Formula  Symmetry  Theory  Average QTAIM atomic volume of Sc [Å3]  Average QTAIM atomic volume of H [Å3]  Average QTAIM atomic volume of Cl [Å3]
ScH2Cl3  P6_3/mmc  r2SCAN+rVV10  9.6  10.6  33.4